Calculated properties

Formula & Symmetry & Method & Remark & Calculated band gap [eV] & measured \\
\hline
Na$_3$H$_5$Se$_4$O$_{16}$ & P$\bar{1}$, #2 & HSE06 hybrid DFT & - & 5.89 & - \\
LiPaNpO6 & P-31c & HSE06 hybrid DFT & - & 3.51 & - \\
MgFe$_2$SnO$_6$ & R3, #146 & HSE06 hybrid DFT & - & 3.76 & - \\
denningite-type CuMnTe$_4$O$_{10}$ & - & r2SCAN+U & - & 1.46 & - \\
Fe$_2$Pt$_2$O$_7$ & Fd$\bar{3}$m, #227 & r2SCAN+U & - & 1.51 & - \\
Cs3TlPu2Cl9 & C2/m & HSE06 hybrid DFT & - & 0.00 & - \\
EuZrAs$_2$ & R$\bar{3}$m, #166 & HSE06 hybrid DFT & - & 0.00 & - \\
Rb$_2$LiInF$_6$ & Fm$\bar{3}$m, #225 & HSE06 hybrid DFT & - & 7.85 & - \\
pyrochlore Gd$_2$Mn$_2$O$_7$ & - & HSE06 hybrid DFT & - & 2.41 & - \\
Na2MnThSe4 & P2/m & HSE06 hybrid DFT & - & 1.99 & - \\
Nb$_3$MoCo$_2$ & Fmm2, #42 & r2SCAN meta-GGA & - & 0.00 & - \\
ZnTiO$_3$ & P$\bar{1}$, #2 & HSE06 hybrid DFT & - & 4.99 & ZnTiO3 (R-3): band gap = 3.1 eV \\
Ca$_2$BiZnO$_5$ & Cmc2$_1$, #36 & HSE06 hybrid DFT & - & 0.93 & - \\
SnFeMn$_2$O$_6$ & P1, #1 & r2SCAN+U & - & 0.58 & - \\
Ag$_2$Sc$_2$HfS$_6$ & P$\bar{3}$1m, #162 & HSE06 hybrid DFT & - & 1.86 & - \\
Rb2LiBaCl5 & Cmc21 & r2SCAN+rVV10 & - & 5.69 & - \\
UPd5Al2 & I4/mmm & r2SCAN meta-GGA & - & 0.00 & - \\
LiBa$_2$Cu$_3$O$_6$ & Fmmm, #69 & HSE06 hybrid DFT & - & 2.04 & - \\
Ta$_2$Rh$_5$Al & Pbam, #55 & r2SCAN meta-GGA & - & 0.00 & - \\
Na$_3$NdY$_2$S$_6$ & C2/m, #12 & HSE06 hybrid DFT & 4f levels left out & 3.20 & - \\
K3Cu2NiF9 & P-3m1 & HSE06 hybrid DFT & - & 3.05 & - \\
MnAl$_2$ & Fd$\bar{3}$m, #227 & r2SCAN meta-GGA & - & 0.00 & - \\
Sc$_2$PdO & C2/m, #12 & r2SCAN meta-GGA & - & 0.00 & - \\
Li3 Rb1 Se2 & C2/m & HSE06 hybrid DFT & - & 3.51 & - \\